{"formula": "L12 TiRh3", "case": "+3% strain along [001], no Poisson relaxation", "xc": "DFT-r2SCAN", "mean distance to the closest neighbouring atom [Å]": 2.701, "min. Ti–1NN distance [Å]": 2.701, "distance from titanium to the furthest atom in its first coordination sphere [Å]": 2.742}
{"formula": "Hf-Cu-Ga compound Hf4CuGa", "sg": "I422", "case": "at the lattice parameters of Ta4CuGa", "xc": "DFT-r2SCAN", "mean distance to the closest neighbouring atom [Å]": 2.620, "average of the 15 shortest interatomic distances from the Hf site [Å]": 3.036}
{"formula": "Hg3Se2Cl2", "sg": "I213", "case": "on the lattice of Hg3Te2Cl2", "xc": "DFT-HSE06", "mean distance to the closest neighbouring atom [Å]": 2.692, "average of the 3 shortest interatomic distances from the Se site [Å]": 2.533}
{"formula": "Ta-Pt-Al compound Ta2PtAl3", "sg": "R-3m", "case": "at the lattice parameters of Ta2CoAl3", "xc": "DFT-r2SCAN", "mean distance to the closest neighbouring atom [Å]": 2.583, "average of the 6 shortest interatomic distances from the Pt site [Å]": 2.448}